| crystal | symmetry | case | functional | remark | result |
|---|---|---|---|---|---|
| an extra Ir atom in amorphous SiOₓ with x = 1.75 | - | charge -1, Fermi level at mid-gap, mean over cells' lowest sites | HSE06 on r²SCAN geometries | not checked against measurements; the glass is a bond-switching model | solution energy (against a free Ir atom) -3.66 eV |
| cubic NiSi2 | Fm-3m | Re-on-Si substitution, rich limits set by the pure elements or spontaneous vacancies, ignoring other compounds | RPBE on r²SCAN geometries | not checked against measurements | solution energy (Ni-rich, Re from bulk Re) 0.97 eV; solution energy (Si-rich, Re from bulk Re) 1.44 eV |
| Mo3Si | Pm-3n | Ge on Si's site, rich limits set by the pure elements or spontaneous vacancies, ignoring other compounds | r2SCAN | not checked against measurements | solution energy (Mo-rich, Ge from bulk Ge) -0.62 eV; solution energy (Si-rich, Ge from bulk Ge) 0.70 eV |
| tetragonal Al3Ru2 | I4/mmm | V_Al–He complex, the lowest of the inequivalent Al sites, He next to 9 Al and 5 Ru, including the vacancy's formation, He taken from He gas, removed Al referred to the pure element | r²SCAN+rVV10 on rescaled r²SCAN geometries | not checked against measurements | solution energy (without zero-point energy) 5.03 eV; solution energy (with zero-point energy from r2SCAN) 5.12 eV |
| cubic RuSi | Pm-3m | He interstitial, most stable site, He next to 1 Si and 1 Ru, He taken from He gas | RPBE on rescaled r²SCAN geometries | not checked against measurements | solution energy (without zero-point energy) 6.06 eV; solution energy (with zero-point energy from r2SCAN) 6.19 eV |
| TiSi2 | Cmcm | Mn on Si's site, the lowest of the inequivalent sites | r2SCAN | not checked against measurements | solution energy (against bulk Mn and bulk Si) 0.32 eV |
| non-crystalline As2Se3 | - | one triplet O2 molecule, at one cell's lowest site, centred 2.79 Å from the nearest atom of the undisturbed glass, closest contact O to As 2.81 Å | r²SCAN on r²SCAN+rVV10 geometries | not checked against measurements; a learned potential made the glass; the search can miss sites where the gas takes an electron or reacts | solution energy (from the free gas, negative if bound) 0.12 eV |
| In interstitial in a-W4N | - | relaxed from the largest voids, mean over sites | PBEsol on r²SCAN geometries | not checked against measurements; a learned potential made the glass; an estimate, as the glass settled further at some sites | solution energy (against bulk In) 1.58 eV |